Calculated properties

Calculations on Al(Me-AMD)(C2H5)2 adsorbed on Al/Ir-terminated IrAl(110) (Me-amd: N,N'-dimethylacetamidinate) with optB88-vdW//rev-vdW-DF2 (remark: the same calculation in rev-vdW-DF2 missed its lab check on binding energies) yield a harmonic Gibbs free energy of adsorption at 10 Pa and 300 °C of -0.03 eV and a harmonic Gibbs free energy of adsorption at 10 Pa and 400 °C of 0.33 eV.